First-principles data

CuGeAsS (space group R3m), Mg_Cu, in the growth that favours it most | r2SCAN with HSE06 band edges | defect formation energy at mid-gap: 0.80 eV